formula, space group, system, method, remark, result
calcite-type AlBO3, "R-3c, rhombohedral", "nickel replacing aluminum, 1 in 8", mBJ, -, total magnetization of the cell 1 μ_B; max. atomic spin moment m_s 1.273 μ_B
Al6C3N2, "R-3m, rhombohedral", "boron replacing carbon (4-fold site), 1 in 12", GAM, doubtful, energy of substitution 1.88 eV